First-principles data

According to r²SCAN, the B-B pair (BSi–BSi) in HfSiO₄ [#141] (remark: the host may rearrange around B_Si–B_Si(+1); a lower state of B_Si–B_Si(+1) may be missing; the host may rearrange around B_Si–B_Si(0)) has a metastable ε(0/+1) − E_v of 0.88 eV.